First-principles data

Crystal	Case	Theory	Remark	Result
alpha-quartz SiO₂	interstitial copper, charge state 0, total spin 1/2, approximate point group C2	HSE06	this charge is never the stable one	net unpaired spin on all copper atoms combined 0.35 electrons; net unpaired spin on all oxygen atoms combined 0.45 electrons; net unpaired spin on all silicon atoms combined 0.20 electrons
low-density amorphous InGaZnO₄ (5.24 g/cm³)	Ga atom (bonded to 4 O; 2.78 Å from the defect) at an O vacancy holding two H (charge 0; as two H on metals; the missing O was bonded to 2 Ga and 2 Zn; nearest metals Ga at 1.8 Å, Zn at 2.1 Å, Ga at 2.7 Å, Zn at 2.7 Å and Zn at 3.6 Å)	r²SCAN	such values missed their lab check; a learned potential made the glass; includes a lasting rearrangement of the glass	C_Q(⁷¹Ga) -17.5 MHz; electric field gradient asymmetry parameter 0.77